DFT results

PbInNi3S2 (space group R-3m, No. 166) / DFT (r2SCAN) / density 7.92 g/cm³ / energy above competing phases 9 meV/atom / cohesive energy 4.01 eV/atom / states at Fermi level 0.47 per eV per atom
tetragonal InTlTe2 / DFT (r2SCAN) / density 6.99 g/cm³ / energy above competing phases -75 meV/atom / cohesive energy 2.75 eV/atom
BiSbI6 (space group P312, No. 149) / r2SCAN+D4 / density 5.22 g/cm³ / energy above competing phases 4 meV/atom
Rh2LiB2 (space group I41/amd, No. 141) / DFT (r2SCAN) / density 7.15 g/cm³ / cohesive energy 5.24 eV/atom / states at Fermi level 0.339 per eV per atom
AcLi2RbF6 (space group R32, No. 155), without spin polarization / DFT (r2SCAN) / density 5.98 g/cm³ / cohesive energy 4.90 eV/atom
YB12 (space group Fm-3m, No. 225) / DFT (r2SCAN) / density 3.46 g/cm³ / energy above competing phases -11 meV/atom / cohesive energy 6.30 eV/atom / states at Fermi level 0.07 per eV per atom; vs observed: density = 3.442 g/cm³ (UB12 type)
BiNiTe (space group P213) / DFT (r2SCAN) / density 9.70 g/cm³ / energy above competing phases 18 meV/atom / cohesive energy 3.21 eV/atom / states at Fermi level 0.55 per eV per atom
SnNaK (space group P63/mmc, No. 194) / DFT (PBEsol) / density 3.22 g/cm³ / states at Fermi level 0.60 per eV per atom